Calculated properties

crystal; space group; system; theory; remark; A_dip(⁴⁷Ti) (A∥ = A_iso + 2A_dip) [MHz]
ordered Hf0.5Zr0.5O2; Pc; Ti–H defect pair (Ti(Hf)–H(i)), polar orthorhombic phase, Hf and Zr in alternate (001) planes, charge 0, spin 1/2, about C1 symmetry, nucleus: Ti with 7 O at 2.08 to 2.36 Å and 1 H at 2.30 Å, part of the defect and with the most spin; r2SCAN on HSE06 geometries; "transition-metal guests' couplings missed their lab check; the orbital term is left out, and may be large; in a test radical the isotropic part was over 25% off the all-electron value"; 16.4